DFT results

We ran DFT-HSE06 on interstitial aluminum (Al$_{i}$) in corundum (alumina) (charge +2, spin 1/2, about C3 symmetry, nucleus: Al with 3 O at 1.77 Å and 1 Al at 2.25 Å, with the most spin) (remark: this charge is never the stable one; the isotropic part lacks core polarization) and found that its isotropic ²⁷Al HFCC is 1322 MHz and its b(²⁷Al) = (A$_∥$ − A$_{iso}$)/2 is 48.1 MHz.